DFT results

transition-state theory on RPBE//r²SCAN+rVV10 gives the reaction O-HfCl3* + H2 → O-HfHCl2* + HCl (co-reactant's ligand exchange; following O-H* + HfCl4 → O-HfCl3* + HCl; the grafted Hf is bonded to one O and one OH of the surface) on α-cristobalite SiO₂(101) surface with a single-silanol density of 4.9 nm⁻² (1.63 nm² slab cell) (remark: r2SCAN+rVV10 missed its lab check on barriers; the products lie above the transition state) a log10 r (r in s⁻¹ per free site), from the gas phase at 1 Torr and 100 °C of -20.2, a log10 r (r in s⁻¹ per free site), from the gas phase at 1 Torr and 200 °C of -15.2, a log10 r (r in s⁻¹ per free site), from the gas phase at 1 Torr and 300 °C of -12.0 and a log10 r (r in s⁻¹ per free site), from the gas phase at 1 Torr and 400 °C of -9.7.
transition-state theory on r²SCAN+rVV10 gives the etch step (*Ge)(*GeH)(*Si)SiH + HF(g) → (*Ge)(*Si)SiHF + *GeH2 (HF breaking the Si-Ge dimer bond) on Si₀.₅Ge₀.₅(100)-(2×1), with one H on each dimer atom (1.22 nm² cell, Si site starting with bonds of 1.49 Å to H, 2.36 Å to another Si, and 2.40 and 2.45 Å to Ge) (remark: this method missed its lab check on barriers; one random arrangement of the alloy) a log10 r (r in s⁻¹ per free site) from the gas phase at 1 Torr, 25 °C of -16.9, a log10 r (r in s⁻¹ per free site) from the gas phase at 1 Torr, 250 °C of -8.2, a log10 r (r in s⁻¹ per free site) from the gas phase at 1 Torr, 600 °C of -3.4, a log10 of the rate constant (s⁻¹) from the adsorbed state at 25 °C of -11.4 and a log10 of the rate constant (s⁻¹) from the adsorbed state at 250 °C of -1.3.
transition-state theory on ωB97M-V//r²SCAN+rVV10 gives the reaction SiCl2(g) + Cl* → SiCl3* (insertion in a surface bond) at a surface Si atom on strained Si(001)-2x1:Cl (+1.5% in-plane, negative for compression) (2.44 nm² slab cell) (remark: not checked against measurements) a log10 r (r in s⁻¹ per free site), from the gas phase at 1 Torr and 400 °C of -0.8, a log10 r (r in s⁻¹ per free site), from the gas phase at 1 Torr and 600 °C of -0.3, a log10 r (r in s⁻¹ per free site), from the gas phase at 1 Torr and 800 °C of 0.1, a log10 r (r in s⁻¹ per free site), from the gas phase at 1 Torr and 1000 °C of 0.4, a log10 of the rate constant in s⁻¹ from the adsorbed state at 400 °C of 7.9 and a log10 of the rate constant in s⁻¹ from the adsorbed state at 600 °C of 8.7.
transition-state theory on RPBE//r²SCAN+rVV10 predicts that the reaction NH3(g) + CH3* → NH2* + CH4(g) (exchange with a surface group; the molecule's H atom bonds to the surface group's C atom, and the rest of the molecule stays on the surface) at a surface Al atom next to N on otherwise uncovered (10-10) surface of GaN (H on an adjacent N, 1.32 nm² surface cell) (remark: not checked against measurements) has a log10 r (r in s⁻¹ per free site), from the gas phase at 1 Torr and 700 °C of 0.1, a log10 r (r in s⁻¹ per free site), from the gas phase at 1 Torr and 900 °C of 0.4, a log10 r (r in s⁻¹ per free site), from the gas phase at 1 Torr and 1100 °C of 0.7, a log10 of the rate constant in s⁻¹ from the adsorbed state at 700 °C of 6.7, a log10 of the rate constant in s⁻¹ from the adsorbed state at 900 °C of 7.8 and a log10 of the rate constant in s⁻¹ from the adsorbed state at 1100 °C of 8.6.
transition-state theory on rev-vdW-DF2//r²SCAN+rVV10 gives the etch step (*N)3Si(NH2) + H2O(g) → (*N)3Si(OH) + NH3(g) (H2O replacing NH2) on amorphous Si3N4 with 4.3 NH2 and 4.3 NH per nm² (at the Si that starts bonded to N at 1.73, N at 1.73, N at 1.79 and N at 1.79 Å, whose 1.73 Å bond breaks, 1.16 nm² cell) (remark: r2SCAN+rVV10 missed its lab check on barriers; its edge-sharing tetrahedra may be unusually reactive; one patch of a glass that a learned potential made; one site of one small amorphous model; the surface is metastable, as it has a lower form) a log₁₀ of the barrier-crossing rate (s⁻¹ per free site) from the gas phase at 250 °C and 1 Torr of -3.8, a log₁₀ of the barrier-crossing rate (s⁻¹ per free site) from the gas phase at 600 °C and 1 Torr of -1.6, a log10 of the rate constant in s⁻¹ for reaction from the adsorbed state at 25 °C of -7.9, a log10 of the rate constant in s⁻¹ for reaction from the adsorbed state at 250 °C of 0.7 and a log10 of the rate constant in s⁻¹ for reaction from the adsorbed state at 600 °C of 5.2.
transition-state theory on rev-vdW-DF2//r²SCAN+rVV10 predicts that the etch step CH3F(g) → CH3 (on 1 O) + F (on 1 Ti) (CH3F breaking its C-F bond) on (110)-oriented rutile TiO₂ with a bare surface (lateral cell area of 1.15 nm²) (remark: not checked against measurements; sensitive to the slab's thickness) has a log10 r (r in s⁻¹ per free site) from the gas phase at 1 Torr, 25 °C of -17.9, a log10 r (r in s⁻¹ per free site) from the gas phase at 1 Torr, 250 °C of -9.6, a log10 r (r in s⁻¹ per free site) from the gas phase at 1 Torr, 600 °C of -4.9, a log10 of the rate constant (s⁻¹) from the adsorbed state at 25 °C of -16.8, a log10 of the rate constant (s⁻¹) from the adsorbed state at 250 °C of -4.5 and a log10 of the rate constant (s⁻¹) from the adsorbed state at 600 °C of 2.1.
transition-state theory on ωB97M-V//r²SCAN+rVV10 with a CCSD(T) cluster correction gives the reaction Si2H6(g) + H* → Si2H5* + H2(g) (exchange with a surface group; the molecule's Si atom gives one of its own H atoms to the leaving group, and takes the surface's) at a surface Ge atom on H/Ge(111) (1.25 nm² slab cell) (remark: not checked against measurements) a log10 r (r in s⁻¹ per free site), from the gas phase at 1 Torr and 300 °C of -13.7, a log10 r (r in s⁻¹ per free site), from the gas phase at 1 Torr and 400 °C of -11.0, a log10 r (r in s⁻¹ per free site), from the gas phase at 1 Torr and 500 °C of -9.0, a log10 of the rate constant in s⁻¹ from the adsorbed state at 300 °C of -6.0, a log10 of the rate constant in s⁻¹ from the adsorbed state at 400 °C of -3.1 and a log10 of the rate constant in s⁻¹ from the adsorbed state at 500 °C of -0.9.
transition-state theory on ωB97M-V//r²SCAN+rVV10 gives the ligand transfer F* + HCl → Cl* + HF, which hands Cl to a top Zr atom (originally bonded to 6 F) on beta-ZrF₄ (100) (lateral cell area of 1.54 nm²) (remark: r2SCAN+rVV10 missed its lab check on barriers; a barrierless path may exist; the products lie above the transition state) a log10 r (r in s⁻¹ per free site) from the gas phase at 1 Torr, 150 °C of 1.2, a log10 r (r in s⁻¹ per free site) from the gas phase at 1 Torr, 250 °C of 1.4, a log10 r (r in s⁻¹ per free site) from the gas phase at 1 Torr, 350 °C of 1.6, a log10 of the rate constant (s⁻¹) from the adsorbed state at 150 °C of 5.2, a log10 of the rate constant (s⁻¹) from the adsorbed state at 250 °C of 6.7 and a log10 of the rate constant (s⁻¹) from the adsorbed state at 350 °C of 7.6.
transition-state theory on RPBE//r²SCAN+rVV10 gives the etch step *AlF3 + HF(g) → *AlF3-F + H (on 1 O) (HF splitting its H-F bond) on fluorinated α-Al2O3(0001), with 15.3 bridging F per nm² (periodic slab with a lateral area of 1.37 nm²) (remark: not checked against measurements; a lower path may exist; a surface atom is also pulled from its site) a log₁₀ of the barrier-crossing rate (s⁻¹ per free site) from the gas phase at 25 °C and 1 Torr of -71.0, a log₁₀ of the barrier-crossing rate (s⁻¹ per free site) from the gas phase at 250 °C and 1 Torr of -39.3 and a log₁₀ of the barrier-crossing rate (s⁻¹ per free site) from the gas phase at 600 °C and 1 Torr of -22.5.
transition-state theory on HSE06-D3(BJ)//r²SCAN+rVV10 predicts that the ligand transfer F* + BBr3 → Br* + BFBr2, which hands Br to a top Al atom (originally bonded to 5 F) on (01-12) surface of α-AlF₃ at its pentacoordinate site (lateral cell area of 1.92 nm²) (remark: r2SCAN+rVV10 missed its lab check on barriers; a lower path may exist; the products lie above the transition state) has a log10 r (r in s⁻¹ per free site) from the gas phase at 1 Torr, 350 °C of 3.9, a log10 of the rate constant (s⁻¹) from the adsorbed state at 150 °C of 6.2, a log10 of the rate constant (s⁻¹) from the adsorbed state at 250 °C of 7.5 and a log10 of the rate constant (s⁻¹) from the adsorbed state at 350 °C of 8.5.
transition-state theory on RPBE//r²SCAN+rVV10 gives the reaction SiHCl(g) + H* → SiH2Cl* (insertion in a surface bond) at a surface Si atom on H-covered 4H-SiC(0001) (0.98 nm² slab cell) (remark: not checked against measurements) a log10 r (r in s⁻¹ per free site), from the gas phase at 1 Torr and 1100 °C of 0.0, a log10 r (r in s⁻¹ per free site), from the gas phase at 1 Torr and 1350 °C of 0.4 and a log10 r (r in s⁻¹ per free site), from the gas phase at 1 Torr and 1600 °C of 0.7.
transition-state theory on RPBE//r²SCAN+rVV10 predicts that the etch step *AsH + HBr(g) → Br (on 2 Ga) + *AsH-H (HBr splitting its H-Br bond) on GaAs(100)-(2×2), ending in As dimers with one H each (1.28 nm² cell) (remark: not checked against measurements) has a log10 r (r in s⁻¹ per free site) from the gas phase at 1 Torr, 25 °C of -10.5, a log10 r (r in s⁻¹ per free site) from the gas phase at 1 Torr, 250 °C of -4.7 and a log10 r (r in s⁻¹ per free site) from the gas phase at 1 Torr, 600 °C of -1.5.